Calculated properties

InSbO4 (space group P21/c)
functional: r2SCAN+rVV10
net moment: 0.0 μB/atom

MnCoAl (space group P4mm)
functional: r²SCAN
volume: 12 Å³/atom

CaMn2N2 (space group P-3m1, trigonal)
functional: r²SCAN
energy of formation: -0.7 eV/atom

BaAgBi (space group P63/mmc, hexagonal)
functional: r2SCAN+rVV10
bulk modulus: 41 GPa

Ca3LaNi2Co2N4 (space group Cmm2, orthorhombic)
functional: GGA-PBEsol
bulk modulus: 123 GPa

NiTeSe5 (space group P-1, triclinic)
functional: r2SCAN+rVV10
net moment: 0.0 μB/atom

Nb2Fe (space group Cmmm, orthorhombic)
functional: r²SCAN
volume: 16 Å³/atom

Th2HfO6 (211) (space group Pbcn, orthorhombic)
functional: r²SCAN
surface energy: 1.2 J/m2

Ti3VMn2C (space group Fd-3m, cubic), no spin
functional: r²SCAN
energy of formation: -0.3 eV/atom

Li2B2Se5 (space group C2/c, monoclinic)
functional: r²SCAN
bulk modulus: 46 GPa

MgNiFeSnSe4 (space group P21/m)
functional: r2SCAN+rVV10
largest atomic moment: 3.25 μB
lead of parallel spins over the best other order: -211.9 meV per magnetic atom

Hg2ZnO2 (space group C2, monoclinic)
functional: r²SCAN
bulk modulus: 70 GPa

Li2CrSi4O10 (space group P-1)
functional: r2SCAN+U+rVV10
bulk modulus: 38 GPa

NbAs2 (40-1) (space group C2/m, monoclinic)
functional: r²SCAN
surface energy: 1.4 J/m2

BiNi2TiO6 (space group P1, triclinic)
functional: r2SCAN+U+rVV10
density: 6.71 g/cm³
energy above competing phases: 67 meV/atom

Sc5PdH4 (space group P4/mmm, tetragonal)
functional: r²SCAN
mass that the first step gives off as H2: 1.20 %